Calculated properties

When the reaction C5H13O2Si* + H2O → C5H14O3Si + H* at a full inhibitor layer of trimethoxy(propyl)silane (bound by Si(nPr)(OMe)3 + H* → SiC5H13O2* + CH4O; 2.5 per nm²) on a-HfO$_{2}$ slab with 6.7 surface OH per nm² (supercell area 1.19 nm², p$_{gas}$ = 10 Pa) is calculated with transition-state theory on ωB97M-V//r²SCAN+rVV10 (remark: r2SCAN+rVV10 missed its lab check on layers' densities and losses; a higher saddle may lie on the way; one patch of a glass that a learned potential made; the loss may only thin the layer; with estimated vibrations), the log10 of the site-normalised net rate (s⁻¹) at 150 °C, parallel reactions not considered is -10.4, the log10 of the site-normalised net rate (s⁻¹) at 250 °C, parallel reactions not considered is -8.4, the log10 of the site-normalised net rate (s⁻¹) at 350 °C, parallel reactions not considered is -7.0 and the log10 of the site-normalised net rate (s⁻¹) at 450 °C, parallel reactions not considered is -5.9.
We ran r²SCAN+rVV10 on tetragonal P42/nmc HfO$_{2}$ with Ti substituting 9.38% of the cations (0 GPa, Hf$_{29}$Ti$_{3}$O$_{64}$ quasirandom supercell, single configuration) (remark: the tetragonal cell is distorted, and is tetragonal only on average) and found that its mass density is 9.976 g/cm³.
We ran BEEF-vdW on rev-vdW-DF2 geometries on an ordered monolayer of the carboxylic acid C12H22O2 (R-COOH → RCOO* + H*, R = undec-10-enyl, H* on a surface anion) on clean α-Al$_{2}$O$_{3}$(0001) surface (remark: not checked against measurements; a small difference, which magnifies errors) and found that its grafting energy per additional molecule between grafting densities of 2.56 and 3.41 nm⁻² (negative = favourable) is -3.0 eV and its grafting energy per additional molecule between grafting densities of 3.41 and 5.11 nm⁻² (negative = favourable) is -1.8 eV.
We ran r²SCAN+rVV10 on initially unpassivated molybdenum (110) surface with hydrogen adsorbed to an areal density of 28.6 atoms/nm² (periodic surface cell, 0.84 nm² in area) (remark: a rebuilt layer, which a real surface needn't reach) and found that its ⟨q$_{Bader}$⟩ before modification, surface Mo sites taking up 4 added H is -0.07 e, its final-state mean Bader charge of surface molybdenum bonded to 4 added H is 0.55 e, its mean d(Mo–Mo) of intact back bonds, pre-modification, surface Mo receiving 4 added H is 2.695 angstrom and its avg. Mo-Mo back bond length, modified surface, intact bonds, surface Mo with 4 added H is 2.741 angstrom.